{"formula": "CaRh", "sg": "Pm-3m", "xc": "r2SCAN", "shear modulus [GPa]": 33, "Young's modulus [GPa]": 86}